Computed values

With DFT-r2SCAN, we obtain for Co3Si (space group Cmcm) a density of electronic states g(E) within roughly 0.2 eV on either side of the Fermi level of 0.434 states/eV per atom, an electron spin polarization in an energy window around E_F of -6.94 % and a maximum spin magnetic moment on a single atom of 1.840 μB.